First-principles data

According to r²SCAN, the (110) face of Sr5CaZn4 (P4/mmm) (8.2-Å-thick slab) has a surface energy per unit area of 0.56 J/m².